First-principles data

Within HSE06, Co2PtAl3 (P4/mmm) is found to have a computed band gap E_g of 0.00 eV.
VIrO4 (Cmmm) (on the lattice of RuIrO4) was studied in r²SCAN, where its DOS within ~0.2 eV of E_F equals 0.497 states/eV per atom, its spin polarisation in the vicinity of the Fermi level equals 32.11 % and its maximum atom-resolved spin moment equals 0.935 μ_B.
Au2POF5 (Imm2) (on the lattice of Ag2POF5) was studied in PBEsol (remark: without LO-TO splitting), where its maximum zone-center phonon frequency (no LO-TO splitting) equals 818 cm-1.
Within r²SCAN, MgTiIrGa (F-43m) (+1% uniaxial strain along [111]) is found to have a computed E_g (direct) of 1.346 eV.
BeAg2PbTe4 (I-42m) was studied in PBEsol, where its enthalpy of formation equals -0.08 eV atom⁻¹.
ScTiB4 (P6/mmm) was studied in PBEsol, where its stiffness matrix element C33 equals 424.9 GPa, its stiffness matrix element C44 equals 234.7 GPa, its direction-averaged Drude plasma frequency equals 5.284 eV, its Drude plasma frequency for light polarized in the basal plane equals 5.402 eV, its c-axis Drude plasma frequency equals 5.041 eV and its bulk resistivity × MFP, directional mean equals 11.12 10⁻¹⁶ Ω m².
Within HSE06, Ca3InN (Pm-3m) is found to have an enthalpy of formation of -0.61 eV atom⁻¹.
Within LDA, Sc2InYN4 (P4mm) (remark: doubtful: the gap is so narrow that the bands may be inverted) is found to have an average electron effective mass of 0.22 m_e.
In2NAs (P-4m2) (-2.4% biaxial strain in the (001) plane, other dimensions held) was studied in SCAN, where its DOS within ~0.2 eV of E_F equals 0.173 states/eV per atom and its mean carrier speed at the Fermi energy equals 3.006 10⁵ m/s.
YLuNb2O8 (Cm) was studied in r²SCAN, where its enthalpy of formation equals -3.35 eV atom⁻¹.
Within PBEsol, Mg6InSn (P4/mmm) is found to have a stiffness matrix element C33 of 78.91 GPa, a stiffness matrix element C44 of 17.43 GPa, a Hill-averaged Poisson ratio of 0.295, a polycrystalline P-wave velocity of 4.486 km s⁻¹, a speed of sound (shear waves, polycrystal) of 2.420 km s⁻¹ and a θ_D from the mean sound velocity of 286.8 K.
Within MACE-MPA-0 (machine-learned potential), Sc2Ru2Al (Immm) is found to have an average volume per atom of 17.6 Å³ per atom.
Hf2TiS3Se3 (R3) was studied in r²SCAN+rVV10 (remark: without LO-TO splitting), where its maximum zone-center phonon frequency (no LO-TO splitting) equals 321 cm-1.
Cs3Ag2Br (P4/mmm) (on the lattice of Cs3Ag2I) was studied in TASK, where its computed E_g (direct) equals 2.367 eV.
Within r²SCAN+D3(BJ), ZrSn3S7Se (P3m1) (+2.25% shear strain between [11-20] and [1-100]) is found to have a lowest zone-center optical phonon frequency (negative if imaginary) of 18.01 cm-1.
Cd3Zn4O7 (R3m) was studied in SevenNet-l3i5 (machine-learned potential), where its average volume per atom equals 14.3 Å³ per atom.
TaMoAuPt (Pmmm) (on the lattice of TaMoRhPt) was studied in HSE06, where its DOS within ~0.2 eV of E_F equals 0.743 states/eV per atom and its mean carrier speed at the Fermi energy equals 4.104 10⁵ m/s.
Experimentally, PbSnO3 (phase not stated) at ambient pressure has a static permittivity of 12 (ceramic, 293 K, at 1 MHz). PbSnO3 (R-3) (at 9 GPa) was studied in r²SCAN, where its static dielectric constant κ equals 13.7.
SrPd2Al3 (P6/mmm) was studied in HISS, where its computed band gap E_g equals 0.00 eV.
Rb3CrO3F3 (R3) (on the lattice of Rb3MoO3F3) was studied in HSE06, where its lowest zone-center optical phonon frequency (negative if imaginary) equals 62.29 cm-1.
AgAu2SF2 (Immm) was studied in r²SCAN (remark: doubtful: the cell and its end members may not have kept one structure), where its Ag3SF2–Au3SF2 mixing energy (Immm endmembers as reference) equals 51.03 meV per atom.
Within MACE-MPA-0 (machine-learned potential), KMg4Sb3 (P4/mmm) is found to have an enthalpy of formation of -0.44 eV atom⁻¹.
Within r²SCAN, Ca4Zn4Si3Ge (Imm2) is found to have a density of 3.780 g cm⁻³, a mean NN distance of 2.676 Å, a lattice constant a of 4.207 Å, a length of lattice vector b of 16.57 Å, a cell parameter along the c axis of 7.292 Å and a mean nearest-neighbour (NN) distance of silicon for a coordination number of 3 of 2.423 Å.
Within r²SCAN, Mg4NiGa (I422) (remark: without LO-TO splitting) is found to have a maximum zone-center phonon frequency (no LO-TO splitting) of 295 cm-1.